Calculated properties

DD-r2SCANH with spin-orbit coupling gives Ca$_2$SnS$_4$ (#11) a computed energy gap of 2.50 eV. Experiment gives Ca2SnS4 (orthorhombic) a band gap of 2.32 eV.
hybrid DFT (HSE06) gives SiB$_5$C (#12) a computed energy gap of 3.35 eV.
r2SCAN+rVV10 predicts that Ru2Pd3Sb5 (I4/mmm) has a computed energy gap of 0.00 eV.
DFT (r2SCAN) predicts that TiSi$_3$ (#2) has a computed energy gap of 0.00 eV.
hybrid DFT (HSE06) gives CoSiO$_4$ (#82) a computed energy gap of 2.50 eV.
r2SCAN+rVV10 predicts that SnIr$_2$O$_6$ (#58) has a computed energy gap of 0.00 eV.
hybrid DFT (HSE06) predicts that Cs$_3$Ag$_3$As$_2$ (#166) has a computed energy gap of 1.96 eV.
DFT (r2SCAN) predicts that PdInF5 (P21/c) has a computed energy gap of 0.59 eV.
DFT (r2SCAN) gives Al$_2$(N$_3$)$_3$N (#166) a computed energy gap of 2.18 eV.
r2SCAN+rVV10 gives Ag$_2$Cu$_2$O$_2$(SeO$_3$) (#2) a computed energy gap of 0.18 eV.
hybrid DFT (HSE06) predicts that ZnMoS4 (I-4) has a computed energy gap of 1.08 eV.
HSEsol gives Ca$_{21}$Bi$_8$Br$_{18}$ (#225) a computed energy gap of 2.05 eV.
DFT (r2SCAN) gives Be$_2$SiON$_2$ (#26) a computed energy gap of 5.75 eV.
hybrid DFT (HSE06) gives Ni$_2$N$_3$O$_3$F$_7$ (#1) a computed energy gap of 2.47 eV.
r2SCAN+rVV10 gives MnFeSe$_2$I (#14) a computed energy gap of 0.69 eV.
r2SCAN+rVV10 predicts that Al$_2$HfTe$_5$ (#62) has a computed energy gap of 0.00 eV.